DFT results

PBEsol on rescaled r2SCAN geometries gives a free-standing wire, 1.07 nm across and running along [001], of orthorhombic NiSi (nickel monosilicide) [Pnma, No. 62] (42 atoms per repeat, as Ni21Si21) (remark: this method missed its lab check on elements' work functions; partly reconstructed from the ideal cut) a WF of 4.60 eV.
rev-vdW-DF2 gives NH3(ads) on Cu(111) (0.9 nm² cell) a φ (coverage 4.4 nm⁻²) of 2.70 eV, a mean net charge per adsorbate from Bader analysis, coverage 4.4 per nm² of 0.00 e, a φ (coverage 6.7 nm⁻²) of 2.60 eV and a mean net charge per adsorbate from Bader analysis, coverage 6.7 per nm² of -0.05 e.
rev-vdW-DF2 gives one Zr atom on free-standing monolayer 1H-TaS2 with one Ta vacancy (where it lands, in a periodic sheet of 47 atoms) a φ on the metal-atom side of 5.01 eV.
RPBE on rescaled r2SCAN geometries gives a free-standing wire, 0.58 nm across and running along [010], of orthorhombic RhSi (rhodium monosilicide) [Pnma, No. 62] (6 atoms per repeat, as Rh3Si3) (remark: this method missed its lab check on elements' work functions) a WF of 4.18 eV.